DFT results

LDA+U predicts that the Mn_Li defect in LiInO₂ (lithium indium oxide) (P4/nmm) (ε_biaxial = +1.5%, strain plane (001) in the ordered-cell basis, Mn doping level 25%) (remark: doubtful: the moment doesn't fit the electron count, so bands are partly filled on this k-mesh) has a net spin moment of the cell of 4.961 μB and a largest spin moment on one atom of 4.317 μB.

SevenNet-l3i5 (machine-learned potential) gives TiSn₂SiO₈ (P3m1) a formation energy of -2.05 eV per atom.

vdW-DF-cx predicts that the neutral Hᵢ defect in titanium dioxide-II (Pbcn) (oxygen-rich, 24 atoms/cell) (remark: doubtful: it includes the strain energy of another functional's geometry) has a formation energy of 0.47 eV.

DFT-r2SCAN gives ordered Ge₀.₇₅Si₀.₂₅ (Cm) a computed band gap of 0.68 eV.